Computed values

We ran B3LYP-D4/C-PCM with 12 explicit outer waters on [Ru(NH2OH)3(H2O)3]³⁺ dissolved in water (octahedral, doublet, ligand bound by 2 O on N and 1 amine N, protonated at O on N and amine N ×2; ligand, in any protonation state: hydroxylamine) and found that its mean bond length from Ru to the ligand's O on N is 1.978 Å, its average bond distance between Ru and the amine N of the ligand is 2.071 Å, its average Ru–OH₂ bond length is 2.107 Å, its no. of H-bonds donated to outer H₂O is 11 and its number of solute–outer water hydrogen bonds with the solute as acceptor is 3.

We ran B3LYP-D4/C-PCM with 12 explicit outer waters on [Ru(NH2OH)2(H2O)4]³⁺ dissolved in water (octahedral, doublet, ligand bound by 1 O on N and 1 amine N, protonated at O on N and amine N; ligand, in any protonation state: hydroxylamine) and found that its mean bond length from Ru to the ligand's O on N is 1.963 Å, its average bond distance between Ru and the amine N of the ligand is 2.075 Å, its average Ru–OH₂ bond length is 2.085 Å, its no. of H-bonds donated to outer H₂O is 12 and its number of solute–outer water hydrogen bonds with the solute as acceptor is 3.